Calculated properties

crystal & space group & case & measured & method & remark & result \\
\hline
ZrNbC2 & R3m & - & - & HSE06 hybrid DFT & - & V/N 12.2 A^3/atom \\
cubic TaCu$_3$ & Pm$\bar{3}$m & cell parameters taken from TaCo$_3$ & - & OFR2 & - & electronic DOS in a window of about ±0.2 eV centered on the Fermi energy 1.344 states/eV per atom; avg. Fermi velocity v$_F$ 2.532 10⁵ m/s \\
KInO2 & R-3m & - & - & B3LYP & - & theoretical VBM–CBM gap 3.85 eV \\
hexagonal ordered Sn$_{0.25}$Si$_{0.75}$ & P$\bar{6}$m2 & - & - & PET-MAD-S 1.6 (machine-learned potential) & - & κ$_l$,avg (300 K) 42.11 W m-1 K-1; phonon thermal conductivity κ$_{ph}$ in the plane normal to c at 300 K 51.65 W m-1 K-1; lattice thermal conductivity in the c direction at 300 K 23.02 W m-1 K-1; lattice thermal conductivity (κ$_{xx}$ + κ$_{yy}$ + κ$_{zz}$)/3 at 300 K with one isotope per element 46.48 W m-1 K-1 \\
rhombohedral ZnSiSe$_3$ & R$\bar{3}$ & - & - & SCAN+rVV10 & - & V/N 21.5 A^3/atom \\
monoclinic GaGe & Cm & - & - & HISS & - & V/N 20.8 A^3/atom \\
monoclinic KNa$_3$N$_4$Cl$_2$ & Cm & - & - & HSE06 hybrid DFT & - & ΔE$_f$ -0.67 eV atom⁻¹ \\
tetragonal BaGa$_3$Al$_4$ & P4/mmm & - & - & HSE12 & - & V/N 21.1 A^3/atom \\
tetragonal Sr$_2$ScLaIr & P4/mmm & - & - & PET-MAD-S 1.6 (machine-learned potential) & without LO-TO splitting & top zone-centre optical mode 173 cm⁻¹ \\
Ti3W & Immm & - & - & AM05 & - & electronic DOS in a window of about ±0.2 eV centered on the Fermi energy 1.448 states/eV per atom; avg. Fermi velocity v$_F$ 2.702 10⁵ m/s \\
hexagonal Mg$_3$Ir$_2$RhAl$_3$ & P$\bar{6}$2m & - & - & SG4 & - & V/N 15.3 A^3/atom \\
rhombohedral Hg$_2$AlBiO$_6$ & R3 & - & - & PBEsol+SOC & - & electronic DOS in a window of about ±0.2 eV centered on the Fermi energy 0.378 states/eV per atom \\
CuAuO2 & R-3m & - & - & r2SCAN meta-GGA & without LO-TO splitting & top zone-centre optical mode 639 cm⁻¹ \\
tetragonal RuSi$_2$ & I4/mcm & - & - & GGA-PBEsol & - & V/N 13.9 A^3/atom \\
tetragonal SrAgPdSi$_2$ & I$\bar{4}$m2 & - & - & GGA-PBEsol & - & ΔE$_f$ -0.55 eV atom⁻¹ \\
BeAgAuSiS4 & I-4 & - & - & r2SCAN+SOC & - & V/N 18.9 A^3/atom \\
orthorhombic Ba$_2$WO$_5$ & Pnma & under uniaxial strain of +3% in the [001] direction, other dimensions fixed & - & r2SCAN meta-GGA & - & mean nearest-neighbor separation 2.101 Å; minimum first-shell distance around O 1.837 Å; maximum first-shell O–neighbour separation r$_{max}$ 2.087 Å \\
orthorhombic Al$_2$SSe$_2$ & Imm2 & cell parameters taken from Ga$_2$SSe$_2$ & - & PET-OMAD-S (machine-learned potential) & - & wavenumber of the lowest-lying optical phonon at the Brillouin zone centre (negative if imaginary) 101.7 cm⁻¹ \\
In4NP2Sb & P-4m2 & - & - & TPSS & - & V/N 25.2 A^3/atom \\
monoclinic Al$_4$SnO$_8$ & C2/m & - & - & GGA-PBEsol & - & bulk elastic modulus 168 GPa \\
trigonal RbNaPH & P3m1 & - & - & PBEsol on HSE06 bands+SOC & - & isotropically averaged electron mobility μ$_e$ at 300 K 70.34 cm2/V·s; electron mobility in the ab plane at 300 K 86.06 cm2/V·s; electron mobility along the c axis at 300 K 38.91 cm2/V·s \\
cubic HfNiZn$_2$ & F$\bar{4}$3m & - & - & PBEsol+DMFT & - & theoretical VBM–CBM gap 0.00 eV \\
tetragonal Pt$_6$InSi & P4/mmm & - & - & r2SCAN meta-GGA & - & density ρ 17.75 g cm⁻³; mean nearest-neighbor separation 2.730 Å; cell length a 3.953 Å; c-axis length 7.866 Å; average Si-site bond length (12 nearest neighbors) 2.737 Å \\
hexagonal TaNi$_5$ & P$\bar{6}$2m & - & - & HSE06 hybrid DFT & - & electronic DOS in a window of about ±0.2 eV centered on the Fermi energy 0.525 states/eV per atom; arithmetic mean of the Voigt and Reuss shear moduli 75.23 GPa; polycrystalline Young's modulus (Hill) 203.6 GPa; C$_{11}$ 327.8 GPa; C$_{12}$ 207.0 GPa; C$_{13}$ 150.6 GPa \\
W3Si4 & I4/mmm & - & - & HSE06 hybrid DFT & - & V/N 13.7 A^3/atom \\
orthorhombic Ti$_2$VMoN$_2$ & Imm2 & - & - & DFT-LDA & doubtful: it includes the strain energy of another functional's geometry & ΔE$_f$ -1.22 eV atom⁻¹ \\
Sn2CP4 & Aea2 & - & - & LAK & doubtful: it includes the strain energy of another functional's geometry & ΔE$_f$ 0.39 eV atom⁻¹ \\
WO3 & Pm-3m & - & WO3 (P21/c): band gap 2.6 eV & mBJ & - & theoretical VBM–CBM gap 1.81 eV \\
Cd2HgSSe2 & P1 & - & - & r2SCAN meta-GGA & - & density ρ 6.114 g cm⁻³; mean nearest-neighbor separation 2.588 Å; cell length a 7.424 Å; unit-cell parameter b 7.426 Å; c-axis length 7.426 Å; average distance between Cd and its 4 nearest neighbours 2.615 Å \\
Al3GaAs2Sb2 & C2 & - & - & GGA-PBEsol & doubtful & relative permittivity ε$_r$ (electronic contribution, averaged over directions) 12.08; mean long-wavelength refractive index 3.476 \\
cubic MnFeNiGa & F$\bar{4}$3m & 5 GPa & - & r2SCAN meta-GGA & without LO-TO splitting & top zone-centre optical mode 283 cm⁻¹ \\
orthorhombic AuMg$_3$Zn$_2$ & Amm2 & - & - & DFT-LDA & - & elastic-constant Debye temperature T$_D$ 341.4 K \\